Computed values

According to r2SCAN-D4//ωB97X-D3(BJ), the gas-phase ligand exchange BH(CH3)2 + BH3 → 2 BH2CH3 (remark: not checked against measurements) has a ΔH_rxn at 298 K of -1.5 kJ/mol.

According to optB88-vdW//rev-vdW-DF2, the reaction Ir(acac)(CO)2(g) + 27/4 O2(g) → Ir(s) + 7 CO2(g) + 7/2 H2O(g) (acac: acetylacetonate) (remark: this method missed its lab check, putting depositions too far uphill) has a reaction energy without zero-point or thermal corrections of -28.41 eV, a Gibbs free energy of reaction at 200 °C and 1 bar partial pressure of each gas of -29.81 eV, a Gibbs free energy of reaction at 300 °C and 1 bar partial pressure of each gas of -30.12 eV and a Gibbs free energy of reaction at 400 °C and 1 bar partial pressure of each gas of -30.44 eV.

According to HSE06-D3(BJ)//r2SCAN+rVV10, the reaction O-H* + ZnEt2 → O-ZnEt* + C2H6 (first ligand exchange) on monoclinic HfO2(-111) surface, hydroxylated to 2.3 terminal OH nm⁻² and 2.3 bridging OH nm⁻², with 2.3 H2O nm⁻² (1.31 nm² surface cell) (remark: not checked against measurements) has an adsorption energy prior to reaction, negative for binding of -1.13 eV and a best-site reaction energy including product desorption, from separated reactants to separated products (best of the sites found) of -1.97 eV.

According to HSE06 on r2SCAN+rVV10 geometries, ZrO2 + 6.25 at.% Zn + 6.25 at.% W (cation basis), orthorhombic Pbca, antipolar (no applied stress, one SQS realization with cell contents Zr28Zn2W2O64) (remark: not checked against measurements) has a calculated band-gap energy (counting any defect levels) of 3.9 eV.

According to rev-vdW-DF2, atomic W adsorbed on Si-terminated tetragonal WSi2(112) precovered with 4.8 CH per nm² (1.24 nm² cell) (remark: the layer rearranges into a higher form than its reference, and a lower one may exist) has a net adsorbate charge (Bader partitioning of the electron density) of 0.80 e, a work-function difference between the surface with and without the adsorbate of 0.10 eV and a harmonic ν_max of the adsorbate of 233 1/cm.

According to rev-vdW-DF2, SiH4/NbSi2(10-12) (Si termination, CH3O precoverage 7.8 nm⁻²) (surface cell area 1.53 nm²) (remark: the surface itself rearranges; an adsorbed state may be short-lived; it may split as it lands) has a net adsorbate charge (Bader partitioning of the electron density) of 0.01 e, a work-function difference between the surface with and without the adsorbate of 0.03 eV and a harmonic ν_max of the adsorbate of 2183 1/cm.

At the PBEsol on HSE06 geometries level, Al on Zr's site next to Cl on O's site in monoclinic ZrO2 (P21/c) (charge -1, spin 1/2, on the O site with 3 Zr at a mean 2.09 Å, about C1 symmetry, nucleus: Zr with 6 O at 2.11 to 2.29 Å and 1 Cl at 2.52 Å, with the most spin) shows an atomic spin population (Voronoi partitioning) of 0.265 electrons.

At the optB88-vdW//rev-vdW-DF2 level, AlCl3(a) → AlCl2(a) + Cl(a) on Al-terminated RuAl(100) predosed to a coverage of 13.0 F atoms/nm² (surface cell area 1.07 nm²) (remark: the same calculation in rev-vdW-DF2 missed its lab check on clean surfaces' barriers; the barrier may be too high, as the path starts above the reactants' lowest state; the saddle has no imaginary mode on a rigid slab; the surface itself rearranges; the layer rearranges into a higher form than its reference, and a lower one may exist; it binds differently on the clean surface; the clean surface's value is doubtful) shows an ETS(covered) − ETS(clean), both relative to the gas phase of 0.79 eV.

At the rev-vdW-DF2 with HSE06 band edges level, Ta on Ga's site in GaAl3P4 (P-43m) (an ordered alloy, with the pure elements as reservoirs) (remark: not checked against measurements) shows a midgap formation energy of 2.31 eV and an equilibrium charge state for a mid-gap Fermi level of 1 e.

According to r2SCAN molecular dynamics, the recoil ejection of Cl from the surface of initially bare α-Al2O3(0001), then modified (added HCl: 0.7 per nm²) (outermost Cl atom with 1 Cl-Al bond to the surface, recoil along the outward surface normal, 1.37 nm² cell, 0 K) (remark: not checked against measurements; it probably comes clear as an ion, and the cost of making it neutral is counted) has an estimated outward kinetic energy Ek retained by the chlorine atom after ejection by a recoil of 6.718 eV of 0.15 eV.

According to HSE06 on r2SCAN geometries, a Zn atom (bonded to 4 O; 3.68 Å from the defect) at an O vacancy (charge +2; the missing O was bonded to 2 Ga and 2 Zn; nearest metals Ga at 2.1 Å, Zn at 2.2 Å, Zn at 2.4 Å, Ga at 2.4 Å and Zn at 3.2 Å) in amorphous In-Ga-Zn oxide (In:Ga:Zn = 2:1:3) (remark: such values missed their lab check; a learned potential made the glass) has a ⁶⁷Zn quadrupole coupling constant (C_Q) of 16.7 MHz.

According to RPBE on r2SCAN geometries, vacancy-assisted Ca migration in trigonal ditungsten carbide (P-31m, #162) (substituting for W, as a complex with a vacant W site) (remark: not checked against measurements; activation energies built on it missed their lab check) has a diffusion barrier along [001] of 3.42 eV, an upper limit on the migration energy for diffusion in all three dimensions of 3.56 eV and a highest saddle-point energy for solute jumps, relative to the most stable solute–vacancy pair of 1.66 eV.